compound, symmetry, theory, result
HfNi15Sb4, P4/mmm, DFT-r2SCAN, magnetic moment 0.05 μB per atom
Y2NiIr3Si4, P-4m2, DFT-r2SCAN, shear modulus μ 58.4 GPa; elastic modulus 158 GPa; Poisson's ratio (μ) 0.35; mass density 9.44 g/cm^3; bulk modulus under hydrostatic loading 176 GPa; universal anisotropy 0.36
Ba2V3HP6O22, P-1, r2SCAN+U shifted to the HSE06 gap, zero-frequency electronic refractive index 1.69; optical dielectric constant 2.86; 589 nm refractive index 1.71; Δn(λ → ∞) 0.019; Δn at 589 nm 0.023; Abbe value 38
Sr2Pt3GaSi4, "P-4m2, tetragonal", DFT-r2SCAN, plasma frequency ω_p 5.13 eV; Fermi velocity v_F (rms) 7.48 ×10⁵ m/s; figure of merit ρ_0λ 14.3 ×10⁻¹⁶ Ω m²; smallest intraband plasma frequency 3.23 eV; maximum plasma frequency 5.86 eV; product of resistivity and electron mean free path along the most favourable axis 11.2 ×10⁻¹⁶ Ω m²
Tl3Zn2MnF9, P-3m1, r2SCAN+U, main component V_zz of the EFG tensor at Zn 0.095 ×10²¹ V/m²; Zn-site field-gradient asymmetry parameter 0.05; magnitude of the Zn quadrupole coupling constant 0.281 MHz; Zn NQR frequency ν_NQR (highest line) 0.084 MHz; main component V_zz of the EFG tensor at Mn -0.23 ×10²¹ V/m²; Mn-site field-gradient asymmetry parameter 0.03
EuGa4, I4/mmm, DFT-r2SCAN, real part of the dielectric constant at a wavelength of 633 nm 3.1; Im(ε) at 633 nm 27
Sr2Cu3P4, "Ibam, orthorhombic", DFT-r2SCAN, resistivity–mean free path product along the worst axis 34.0 ×10⁻¹⁶ Ω m²
C14H10N2NiO4S4, "P-1, triclinic", r2SCAN+rVV10, C24 -4.9 GPa; C25 -4.2 GPa; C26 -1.1 GPa; C34 -24.3 GPa; C35 -38.4 GPa; C36 16.7 GPa